[GGA-PBE] Mg2TiSnO6 (magnesium titanium tin oxide) (No. 146): directionally averaged hole effective mass (harmonic mean) = 1.614 mₑ, G_VRH = 74.57 GPa, Young's modulus (Voigt–Reuss–Hill average) = 191.4 GPa, maximum zone-centre vibrational frequency of the computational cell = 654.8 cm-1, energy of mixing ΔE_mix (reference states: MgTiO3 and MgSnO3, both in space group R-3) = 27.65 meV/atom, isotropic Poisson ratio (VRH) = 0.284